* decomposition of surface-bound NHN to surface-bound N2 and hydrogen adatom on Ir(100): rev-vdW-DF2 (remark: not checked against measurements) reaction energy (each species adsorbed separately) -0.40 eV
* O3* → O2* + O* on Rh(111) precovered with 9.9 CO/nm², lateral cell area: 1.01 nm²: rev-vdW-DF2 (remark: not checked against measurements; it may split as it lands) reaction energy (each species adsorbed separately) -1.87 eV